First-principles data

Compound, Space group, Case, Method, Remark, Result
Ta(cyclo[CCHCHCHCH])(CO)4 adsorbed on Si-terminated TaSi2(10-12), -, -, rev-vdW-DF2, the surface itself rearranges, "r_max(Ta–C), adsorbate-internal bonds 2.47 Å; largest C-C bond length inside the adsorbate 1.45 Å; r_max(C–O), adsorbate-internal bonds 1.37 Å"
separation of gas-phase Ge(SH) into neutral Ge and SH fragments, -, -, PBE0-D3(BJ)//ωB97X-D3(BJ), not checked against measurements; an atom's spin-orbit lowering may be too small, bond dissociation energy at 0 K 3.38 eV
NiAs-type CuSn, P63/mmc, r2SCAN structure, r²SCAN + Boltzmann transport with a constant mean free path, this method missed its lab check, effective carrier density derived from the magnitude of the averaged Hall coefficient at 295 K 10.6 ×10²² cm⁻³; Hall mobility at 295 K normalized to a 1 nm mean free path 0.641 cm²/(V s)
pair of neutral Sb and Tl atoms in vacuum, -, "μ < 0 if Tl is δ−, lowest-energy electronic solution found", scalar-relativistic r²SCAN, -, dipole moment with the atoms 1.5 Å apart 0.98 D; dipole moment with the atoms 1.6 Å apart 1.20 D; dipole moment with the atoms 1.8 Å apart 1.58 D; dipole moment with the atoms 2 Å apart 1.94 D; dipole moment with the atoms 2.2 Å apart 1.02 D; dipole moment with the atoms 2.4 Å apart 1.56 D